First-principles data

At the DFT-PBEsol level, chromium tetraboride (space group No. 71) (+1.6% biaxial strain in the (001) plane, other dimensions held) shows a wavenumber of the lowest-lying optical phonon at the Brillouin zone centre (negative if imaginary) of 363.7 cm⁻¹.